* elementary step CH2C* + * → CH2* + C* on Mo(111): harmonic transition-state theory on optB88-vdW//rev-vdW-DF2 (remark: the same calculation in rev-vdW-DF2 missed its lab check on barriers) log10 of the forward rate constant in s⁻¹ (200 °C) 3.9, log10 of the forward rate constant in s⁻¹ (300 °C) 5.5, log10 of the forward rate constant in s⁻¹ (400 °C) 6.6, log10 of the backward rate constant in s⁻¹ (300 °C, per site at unit coverages) 7.0
* amorphous InGaZnO4 of low density (5.24 g/cm³), In atom (bonded to 5 O at 2.03 to 2.47 Å), defect-free, quenched sample 6: DFT-r2SCAN (remark: such values missed their lab check, which had only other elements; a learned potential made the glass) quadrupole coupling C_Q of ¹¹⁵In 226 MHz, field-gradient asymmetry η 0.64
* Ru–C2H4 bond cleavage in adsorbed Ru(C2H4), giving Ru* + C2H4*, on Ru(10-15): harmonic transition-state theory on optB88-vdW//rev-vdW-DF2 (remark: the same calculation in rev-vdW-DF2 missed its lab check on barriers; no saddle was found on the path) log10 of the forward rate constant in s⁻¹ (200 °C) 11.4, log10 of the forward rate constant in s⁻¹ (300 °C) 11.8, log10 of the forward rate constant in s⁻¹ (400 °C) 12.1, log10 of the backward rate constant in s⁻¹ (300 °C, per site at unit coverages) 11.0
* a-Al2O3 (7.2 OH/nm²), reaction Ru(C6H6)(chd) → Ru(C6H6)* + chd (with further changes of bonds; Ru(C6H6)(chd) = (benzene)(1,3-cyclohexadiene)ruthenium), 1.11 nm² supercell: r²SCAN+rVV10 (remark: this method missed its lab check on barriers; a lower path may exist; crowded by its periodic images; includes a surface proton's move; one patch of a glass that a learned potential made; other bonds change too; the slab has a lower form) activation barrier (from the adsorbed state) 2.09 eV
* W native oxide, modeled as a-WO3 with 4.1 OH/nm², dimethylbis(methylcyclopentadienyl)hafnium adsorbed, 1.46 nm² supercell: rev-vdW-DF2//r²SCAN+rVV10 (remark: not checked against measurements; one patch of a glass that a learned potential made) molecular adsorption energy (negative if bound) -0.87 eV
* free-standing HfO2(111) (rhombohedral R3 parent phase, thickness of 5 cation layers), positive termination with F⁻ attached, negative termination with O substituted by F, 1 of each per 44 Å² in-plane cell, indices in the 5.1 × 5.1 × 5.1 Å basis: r²SCAN+rVV10 (remark: not checked against measurements; it may have no barrier to the lower form; only metastable) mean bond length of F bound to 1 cation (at the polarization's positive face) 1.93 Å, mean Bader charge of F bound to 1 cation (at the polarization's positive face) -0.71 e, mean bond length of O bound to 2 cations (at the polarization's positive face) 1.98 Å, mean Bader charge of O bound to 2 cations (at the polarization's positive face) -1.24 e, mean bond length of O bound to 3 cations (at the polarization's positive face) 2.14 Å, mean Bader charge of O bound to 3 cations (at the polarization's positive face) -1.33 e
* a-SiO2 (4.1 OH/nm²), dimethylbis(methylcyclopentadienyl)hafnium adsorbed on a full inhibitor layer of (dimethylamino)trimethylsilane (bound by SiMe3(NMe2) + H* → SiC3H9* + C2H7N; 2.8 per nm²), less one molecule per cell,, 1.45 nm² supercell: transition-state theory on rev-vdW-DF2//r²SCAN+rVV10 (remark: not checked against measurements; one patch of a glass that a learned potential made; the slab has a lower form; with estimated vibrations) Arrhenius activation energy of molecular desorption (250 °C) 0.68 eV, log10 of the rate constant of molecular desorption in s⁻¹ (150 °C) 10.2, log10 of the rate constant of molecular desorption in s⁻¹ (250 °C) 11.8, log10 of the rate constant of molecular desorption in s⁻¹ (350 °C) 12.8
* Si–H bond cleavage in Si(OH)F2-H by F⁻ in aqueous solution, associative attack at 1 molar etchant, with 3 more water molecules included explicitly: ωB97M-V/SMD//B3LYP-D4 (remark: this method missed its lab check) Gibbs energy of the reactant complex relative to the separated reactants (25 °C) 15.3 kJ/mol, Gibbs energy of the intermediate relative to the separated reactants (adduct, 25 °C) -13.6 kJ/mol, Gibbs energy of the second transition state relative to the separated reactants (Si-O forms, Si-H breaks and 3 H transfers, 25 °C) 84.9 kJ/mol, Gibbs energy of the product complex relative to the separated reactants (25 °C) -101.2 kJ/mol
* amorphous InGaZnO_x (In/Ga/Zn molar ratio 2/2/1), O atom (bonded to 1 In, 1 Ga and 1 Zn at 1.86 to 2.09 Å), pristine structure from quench run 2: r²SCAN with semicore states (remark: such values missed their lab check; a learned potential made the glass; the sign means little, as η is near 1) quadrupole coupling C_Q of ¹⁷O -3.48 MHz
* diamond cubic Si in Fd-3m, Zn on Si's site, in its lowest form at each charge: DD-r²SCAN transition level above valence band (-1/-2) 0.63 eV, pressure coefficient of the transition level's height above the valence band (-1/-2) -3 meV/GPa, pressure coefficient of the transition level's depth below the conduction band (-1/-2) -14 meV/GPa [measured: Si (Fd-3m): defect level above the valence band 0.32 eV (for Zn, double acceptor, 0/-, substitutional)]
* bilayer of MoSSe (S-Mo-Se from the bottom) on MoSe2 sliding from AbA BaB to AbA CbC stacking, anion positions in capital letters, lowest plane first, strained to remove the lattice mismatch: r²SCAN+rVV10 (remark: not checked against measurements) lattice constant 3.267 Å, biaxial strain of the MoSe2 layer -1.06 %, biaxial strain of the MoSSe (S-Mo-Se from the bottom) layer 0.98 %, magnitude of the electrostatic potential step across a lone MoSSe layer on this lattice 0.733 V, change in the electrostatic potential step (vacuum above minus below) -17.2 mV, switchable 2D polarization (half the magnitude of the change in the vertical dipole per area) 0.076 pC/m
* isolated Cu adatom on clean β-Si3N4(0001): transition-state theory on rev-vdW-DF2 with r²SCAN+rVV10's prefactor (remark: the same calculation in r2SCAN+rVV10 missed its lab check on barriers; the surface is metastable, as it has a lower form) rate per path of hopping in the easiest direction (25 °C) 1400 s⁻¹, rate per path of hopping in the easiest direction (100 °C) 110000 s⁻¹, rate per path of hopping in the easiest direction (250 °C) 1.5e+07 s⁻¹, rate per path of hopping in the easiest direction (400 °C) 2.2e+08 s⁻¹
* gas-phase In(CH3)3···AlH(CH3)2 adduct formed prior to ligand exchange to InH(CH3)2 and Al(CH3)3, calculated as a singlet: ωB97X-D3(BJ) entropy at 298 K and 1 bar relative to the separated reactants -200.6 J/(mol K), In-Al distance (additional bond between the two reactants) 2.72 Å, In-Al Mayer bond order (additional bond between the two reactants) 0.18, In-C distance (additional bond between the two reactants) 2.39 Å, In-C Mayer bond order (additional bond between the two reactants) 0.44, total Hirshfeld charge on the first reactant's atoms 0.13 e
* amorphous InGaZnO_x (In/Ga/Zn molar ratio 5/1/3), O atom (bonded to 2 In, 1 Ga and 1 Zn; 3.60 Å from the defect) at interstitial H (charge -1; as a hydroxyl; nearest metals Ga at 2.4 Å, Ga at 2.6 Å, Zn at 2.6 Å, In at 2.7 Å and In at 2.8 Å): DFT-r2SCAN (remark: such values missed their lab check; a learned potential made the glass; it may ionize in a larger cell; metals trap two of the electrons, and in HSE06 such forms are almost never as stable as charge +1; includes a lasting rearrangement of the glass) quadrupole coupling C_Q of ¹⁷O 2.34 MHz, field-gradient asymmetry η 0.76
* bixbyite indium(III) oxide in Ia-3, O vacancy (V_O), charge +1, spin 1/2, about C1 symmetry, nucleus: In with 5 O at 2.10 to 2.18 Å, 4.12 Å from the atom with the most spin: PBEsol on HSE06 geometries (remark: probably depends on the cell's size) quadrupole coupling eQVzz/h of ¹¹⁵In 309 MHz, net spin on the atom (in its Voronoi cell) 0.039 electrons
* tetragonal (P42/nmc) Hf0.5Zr0.5O2 co-doped with Gd on 12.5% and Ce on 6.25% of the cation sites, with compensating vacancies on 3.12% of the O sites, zero stress, one Hf13Zr13Gd4Ce2O62 special quasirandom structure (SQS): DFT (LDA) (remark: the same calculation in r2SCAN+rVV10 missed its lab check; the tetragonal cell is distorted, and is tetragonal only on average; nearer to cubic than to tetragonal) mean static permittivity (at fixed strain) 27.1, lowest principal static permittivity (at fixed strain) 25.4, middle principal static permittivity (at fixed strain) 27.2, highest principal static permittivity (at fixed strain) 28.7
* Ru(0001) (bare) vs. AlN(0001) (top Al sites: 3/4 NH2, 1/4 NH3), initial uptake of bis(ethylcyclopentadienyl)ruthenium after the inhibitor (dimethylamino)trimethylsilane (100 Pa; a full layer wherever it stays), under 10 Pa of precursor: transition-state theory on optB88-vdW//r²SCAN+rVV10 (no better than guessing on published processes) (remark: r2SCAN+rVV10 missed its lab check on sticking probabilities; first steps on ideal surfaces, not a film's selectivity; this approach missed its lab check on selectivity; uptake on AlN may be too low; uptake on Ru(0001) is rough) log10 of the uptake rate on Ru(0001) over that on AlN (150 °C) 29.1, log10 of the uptake rate on Ru(0001) over that on AlN (250 °C) 23.3, log10 of the uptake rate on Ru(0001) over that on AlN (350 °C) 19.4
* 4-layer MoSe2 slab with the stacking sequence AbA/BaB/AcA/CaC, sites labeled bottom to top, uppercase for anions and lowercase for cations: HSE06 on r²SCAN+rVV10 geometries (remark: not checked against measurements) valence band maximum relative to the vacuum above (at Γ) -5.471 eV, share of the valence band maximum on layer 1 from the bottom 6 %, share of the valence band maximum on layer 2 from the bottom 33 %, share of the valence band maximum on layer 3 from the bottom 47 %, share of the valence band maximum on layer 4 from the bottom 13 %, conduction band minimum relative to the vacuum above (at 0.56 of the way from Γ to K) -3.937 eV
* cubic gallium arsenide, H interstitial defect (H_i), charge -1, C3v symmetry, local vibrational mode: the 2nd highest of 2, a bend or wag of H across its bond to Ga, 2-fold degenerate: RPBE at r²SCAN's lattice harmonic wavenumber (64-site cell, one k-point) 736 cm-1
* W (110), bare, HfCl4 adsorbed on a full inhibitor layer of 1-hexyne (bound by BuCCH → C6H9* + ½ H2; 5.4 per nm²), 1.48 nm² slab cell, gas phase at 10 Pa: transition-state theory on optB88-vdW//r²SCAN+rVV10 (remark: not checked against measurements; with estimated vibrations) log10 of the equilibrium fractional coverage by the intact molecule, ignoring reactions (250 °C) -8.1
* Y-doped layered hexagonal Al0.83Sc0.17N (4.17% of cation sites, layers held flat), zero stress, one Al38Sc8Y2N48 special quasirandom structure (SQS): r²SCAN+rVV10 mean Bader charge of Al 2.51 e, mean Bader charge of Y 1.95 e, mean Bader charge of Sc 1.88 e, mean Bader charge of N -2.38 e
* cleavage of adsorbed SiHI2 into adsorbed SiHI and one I adatom on the Si-terminated (021) face of TiSi2 in the C49 structure (lattice constants ordered a < c < b): RPBE//rev-vdW-DF2 (remark: the surface itself rearranges; the saddle has no imaginary mode on a rigid slab) activation barrier from the adsorbed reactant 0.02 eV
* bare (111)-oriented gold surface, ordered monolayer of the thiol C2H6S (R-SH → RS* + ½ H2, R = ethyl), 5.49 × 10¹⁴ molecules/cm², 2 per cell: optB88-vdW on rev-vdW-DF2 geometries (remark: not checked against measurements; without the metal adatoms that real thiolates bind; without the herringbone reconstruction) reaction energy per molecule (from the uncoated surface and the gas, negative if favourable) -0.55 eV
* first intermediate on the reaction path for Ti–O cleavage by H2PO4⁻(aq) in TiO2 modeled as the Ti(OH)3-OTi(OH)3 cluster, 3 further explicit waters, etchant at 1 mol/L, a path on which the metal first binds the new group; at this point: with the bond whole and a new group other than water on the metal: ωB97M-V/SMD//B3LYP-D4 Ti-O Wiberg bond order (bond to the leaving group) 1.01, intrinsic atomic orbital charge on the central Ti 1.50 e, intrinsic atomic orbital charge on the leaving O -0.76 e
* oxidation of the Ge–Si bond in the SiGe cluster model Ge(SiH3)(OH)2-SiH3 by Cl2 in aqueous solution, 3 additional explicit water molecules, 1 M etchant, single-step oxidation: PBE0-D3(BJ)/SMD//B3LYP-D4 (remark: this method missed its lab check; the change with temperature is unreliable; ωB97M-V's barriers for Ge and SiGe are far above those from measured etch rates) log10 of the Eyring rate per bond in s⁻¹ (80 °C, 1 mol/L of etchant) 3.2
* Cl on O's site in amorphous In-Ga-Zn oxide (In:Ga:Zn = 3:1:1), mean over sites: DD-PBE0 (remark: a learned potential made the glass; not checked against measurements) reaction energy of filling the O vacancy (negative if favourable) (from ½Cl2, charge 0 when empty and +1 when filled, Fermi level at the conduction band minimum) -1.62 eV, reaction energy of filling the O vacancy (negative if favourable) (from ½Cl2, charge +2 when empty and +1 when filled, Fermi level at the conduction band minimum) -1.91 eV
* amorphous InGaZnO_x (In/Ga/Zn molar ratio 5/1/6), Zn atom (neighbours O at 1.92, 1.97, 2.10 and 2.35 Å; H at 1.64 Å; nearest metal Zn at 2.78 Å; 1.64 Å from the defect) at an O vacancy holding two H (charge 0; as two H on metals; the missing O was bonded to 1 In and 3 Zn; nearest metals Zn at 1.9 Å, Zn at 1.9 Å, In at 2.1 Å, Zn at 2.2 Å and In at 3.6 Å): LAK ΔSCF on r²SCAN geometries (remark: not checked against measurements; a learned potential made the glass) core-level Zn 2p binding-energy shift (relative to its element's mean in the defect-free film) -0.04 eV
* a parallel bilayer of InSe in AbbA BccB stacking, under a vertical pressure of 4 GPa, sites lettered from the bottom, anions in capitals: HSE06 on r²SCAN+rVV10 geometries (remark: not checked against measurements) valence band maximum relative to the vacuum above (at 0.19 of the way from Γ to K) -5.914 eV, share of the valence band maximum on layer 1 from the bottom 51 %, share of the valence band maximum on layer 2 from the bottom 49 %, conduction band minimum relative to the vacuum above (at Γ) -4.268 eV, share of the conduction band minimum on layer 1 from the bottom 46 %, share of the conduction band minimum on layer 2 from the bottom 54 %
* amorphous Ir80O20, melt-quenched, atoms at rest: PBEsol + Kubo-Greenwood (remark: the same calculation in r2SCAN missed its lab check on glasses; its elements have begun to separate, so it may depend on the cell's size; a learned potential made the glass) residual resistivity 117 μΩ cm
* cubic aluminum in Fm-3m, cleavage along a (111) plane doped with Rh at Al sites, Rh coverage 3.63 atoms nm⁻² or 1 per 4 primitive 1×1 cells, no net cell charge, cleavage through a 2.30 Å interlayer gap: r²SCAN+rVV10 on r²SCAN geometries (remark: not checked against measurements) change in the rigid work of separation per Rh atom (from the pure crystal's) 0.42 eV, peak traction (in rigid separation, estimated at r2SCAN's peak opening) 16.1 GPa, relative change in the peak traction (from the pure crystal's, estimated at r2SCAN's peak opening) 15.0 %
* amorphous-phase Si2N2O, reaction Si-N + H2 → Si-H + H-N of one molecule with one Si-N bond, single site chosen for a low-energy TS and product: bond length 1.88 Å, Si under attack bound to 4 N, departing N bound to 3 Si with angles of 89° and 156° to that bond: rev-vdW-DF2 on r²SCAN+rVV10 geometries (remark: the same calculation in r2SCAN+rVV10 missed its lab check on reaction energies; a learned potential made the glass) reaction energy (from the free gas and the empty glass, negative if favourable) -0.43 eV
* amorphous In-Ga-Zn oxide (In:Ga:Zn = 2:1:1), O atom (bonded to 1 In, 1 Ga and 1 Zn; 2.93 Å from the defect) at interstitial H (charge -1; as H on metal; nearest metals In at 1.9 Å, In at 1.9 Å, In at 2.9 Å, Zn at 3.3 Å and Ga at 3.4 Å): DFT-r2SCAN (remark: such values missed their lab check; a learned potential made the glass; usually not the lowest form at this charge) quadrupole coupling C_Q of ¹⁷O 4.91 MHz, field-gradient asymmetry η 0.31